Simulation summary

Q: What does HSE06 give for Cd substituting for In (8-fold site) in Y3In4 (R-3) (1 in 16)?
A: The electronic DOS in a window of about ±0.4 eV centered on the Fermi energy is 0.502 states/eV per atom.

Q: What does PBEsol give for Au-site Zr (Zr<sub>Au</sub>) in L12 AuCu<sub>3</sub> (Pm-3m, #221) (1/8 substitution)?
A: The electronic DOS in a window of about ±0.4 eV centered on the Fermi energy is 0.350 states/eV per atom.

Task: estimate the LDA result for Sn substituting for Ta in alpha-Ta2C (P-3m1) (1 in 18).
Answer: electronic DOS in a window of about ±0.4 eV centered on the Fermi energy 0.302 states/eV per atom

Q: What does r2SCAN give for a neutral Pd vacancy in FeCoPd2 (I4/mmm) (32-atom cell)?
A: The electronic DOS in a window of about ±0.4 eV centered on the Fermi energy is 0.562 states/eV per atom, the spin polarisation near the Fermi level is -53.91 %, the M<sub>tot</sub> per cell is 47.28 Bohr magnetons and the max. atomic spin moment m<sub>s</sub> is 3.379 Bohr magnetons.

Q: What does PBEsol give for Ta6RhNi (Pm-3)?
A: The electronic DOS in a window of about ±0.4 eV centered on the Fermi energy is 0.760 states/eV per atom, the G<sub>VRH</sub> is 106.7 GPa, the Hill-averaged Young's modulus is 277.2 GPa, the C<sub>11</sub> is 453.8 GPa, the C<sub>12</sub> is 118.2 GPa and the C<sub>44</sub> is 78.11 GPa.

Task: estimate the HSE06 result for NiCo<sub>3</sub>Al<sub>2</sub> (P4/mmm, #123).
Answer: electronic DOS in a window of about ±0.4 eV centered on the Fermi energy 0.278 states/eV per atom, spin polarisation near the Fermi level -3.53 % and max. atomic spin moment m<sub>s</sub> 1.803 Bohr magnetons

Q: What does HSE06 give for Sb substituting for Nb (site 1 of 3) in Ta5Nb3C2N2 (P3m1) (1 in 12)?
A: The electronic DOS in a window of about ±0.4 eV centered on the Fermi energy is 0.322 states/eV per atom.

Task: estimate the PBEsol result for Ti-site Ag (Ag<sub>Ti</sub>) (6-fold site) in Ti<sub>4</sub>Cu<sub>2</sub>O (Fd-3m, #227) (1/16 substitution).
Answer: electronic DOS in a window of about ±0.4 eV centered on the Fermi energy 0.961 states/eV per atom, spin polarisation near the Fermi level -2.05 %, M<sub>tot</sub> per cell 1.655 Bohr magnetons and max. atomic spin moment m<sub>s</sub> 0.088 Bohr magnetons

Q: What does PBEsol give for Ta-site Ca (Ca<sub>Ta</sub>) in Ta<sub>4</sub>N<sub>5</sub> (I4/m, #87) (doped with 25% calcium) (remark: doubtful: this method may have relaxed the cell to another structure than the given one)?
A: The electronic DOS in a window of about ±0.4 eV centered on the Fermi energy is 0.262 states/eV per atom.

Task: estimate the BEEF-vdW result for Al-site Zn (Zn<sub>Al</sub>) (12-fold site) in NpAl<sub>4</sub> (C2/c, #15) (1/24 substitution) (remark: not the ground state).
Answer: electronic DOS in a window of about ±0.4 eV centered on the Fermi energy 1.146 states/eV per atom, spin polarisation near the Fermi level 62.08 %, M<sub>tot</sub> per cell 24.76 Bohr magnetons and max. atomic spin moment m<sub>s</sub> 3.746 Bohr magnetons

Q: What does HSE06 give for Zn-site Au (Au<sub>Zn</sub>) (site 2 of 2) in Rh<sub>3</sub>Zn (R-3m, #166) (1/9 substitution)?
A: The electronic DOS in a window of about ±0.4 eV centered on the Fermi energy is 0.657 states/eV per atom.

Task: estimate the MGGAC result for Hf<sub>3</sub>GaN<sub>2</sub> (P6<sub>3</sub>/mmc, #194).
Answer: electronic DOS in a window of about ±0.4 eV centered on the Fermi energy 0.329 states/eV per atom